According to PBEsol ΔSCF on r2SCAN+rVV10 geometries, a Co atom (bonded to 7 C, and to W of the surface) of intact adsorbed CoCp(CO)2 on clean W(110) (at a coverage of 0.88/nm²) (remark: its lab check passed, but had no case like this; its calibration, in a metal, may not carry over; at best metastable, as a reacted form is lower; less sure for a transition metal in a compound) has an EB(Co 2p3/2) (EF = 0, calibrated to one experimental line) of 779.30 eV. At the r2SCAN ΔSCF on r2SCAN+rVV10 geometries level, a Co atom (bonded to 7 C, and to Ga of the surface) of intact adsorbed CoCp(CO)2 on bare GaN(101̄0) surface (at a coverage of 1.01/nm²) (remark: its lab check passed, but had no case like this; its calibration, in a metal, may not carry over; less sure for a transition metal in a compound) shows a Co 2p3/2 core ionization energy (relative to the vacuum level of the surface with no adsorbate, calibrated using one experimental peak) of 785.54 eV. At the PBEsol ΔSCF on r2SCAN+rVV10 geometries level, a surface Co atom (bonded to 9 Co, and to O and C of the adsorbate; 0.1 Å above the adsorbate-free surface's top heavy atom) beside the adsorbed product of the step OMe* → O* + CH3* (earlier: OMe is adsorbed alone) on clean Co(0001) (at a coverage of 1.19/nm²) (remark: its calibration, in a metal, may not carry over; the product may have lower forms; about the mean of a spin-split line) shows an EB(Co 2p3/2) (EF = 0, calibrated to one experimental line) of 778.31 eV. At the r2SCAN ΔSCF on r2SCAN+rVV10 geometries level, a surface Co atom (bonded to 7 Si, and to Zr of the adsorbate; 0.6 Å below the adsorbate-free surface's top heavy atom; one of 3 alike) beside intact adsorbed ZrCp(NMe2)3 on CoSi₂(111) (bare, Si-Co-Si termination) (at a coverage of 0.91/nm²) (remark: its lab check passed, but had no case like this; partly dissociated, with a bond stretched by over 18%; its calibration, in a metal, may not carry over) shows an EB(Co 2p3/2) (EF = 0, calibrated to one experimental line) of 778.37 eV. According to HSE06 ΔSCF on r2SCAN+rVV10 geometries, a Co atom (bonded to 7 C, and to Hf of the surface) of intact adsorbed CoCp(CO)2 on pristine monoclinic HfO₂(1̄11) (at a coverage of 0.76/nm²) (remark: its lab check passed, but had no case like this; its calibration, in a metal, may not carry over; less sure for a transition metal in a compound) has a Co 2p3/2 core ionization energy (relative to the vacuum level of the surface with no adsorbate, calibrated using one experimental peak) of 785.37 eV. At the HSE06 ΔSCF on r2SCAN+rVV10 geometries level, a Co atom (in C2CoNO3; bonded to N and 2 C, and to O of the surface) of the adsorbed product of the step Co(CO)3(NO) → Co(CO)2(NO)* + CO on α-cristobalite SiO₂(101) slab with single (Q3) silanols at a coverage of 4.9 nm⁻² (at a coverage of 0.61/nm²) (remark: its lab check passed, but had no case like this; its calibration, in a metal, may not carry over; the product may have lower forms; less sure for a transition metal in a compound) shows a Co 2p3/2 core ionization energy (relative to the vacuum level of the surface with no adsorbate, calibrated using one experimental peak) of 786.26 eV. According to PBEsol ΔSCF on r2SCAN+rVV10 geometries, a Co atom (bonded to 10 C) of intact adsorbed CoCp2 on clean Ru(0001) (at a coverage of 0.99/nm²) (remark: its lab check passed, but had no case like this; may be in another magnetic state; its calibration, in a metal, may not carry over; less sure for a transition metal in a compound) has an EB(Co 2p3/2) (EF = 0, calibrated to one experimental line) of 778.29 eV.